DFT results

## wurtzite-structured Al0.86B0.14N(0001) thin film with ruthenium (0001) top and bottom electrodes shorted together, 8 cation planes thick, ordered alloy with zigzag chains of the rarer cation, hcp Ru strained to fit the film, single domain, at the interface that the polarization points away from
r²SCAN+rVV10 results
remark: not checked against measurements; an interface reacted
areal density of N(film)–Ru(electrode) contacts: 17.9 per nm²
length of the shortest contact between nitrogen in the film and ruthenium in the electrode: 2.14 angstrom
average N–Ru contact length (N in the film, Ru in the electrode): 2.25 angstrom
areal density of Al(film)–Ru(electrode) contacts: 19.7 per nm²
length of the shortest contact between aluminum in the film and ruthenium in the electrode: 2.76 angstrom
average Al–Ru contact length (Al in the film, Ru in the electrode): 2.91 angstrom